KNaMoO4 (Pnma) was studied in DFT-r2SCAN, where its density equals 2.89 g/cm³, its energy above competing phases equals 27 meV/atom and its cohesive energy equals 4.94 eV/atom.

In experiments on ReSi2 (phase not stated), the density is 10.71 g/cm³ (X-ray). ReSi2 (P4/mmm) was studied in DFT-r2SCAN, where its density equals 8.91 g/cm³, its cohesive energy equals 5.71 eV/atom and its states at Fermi level equals 0.504 per eV per atom.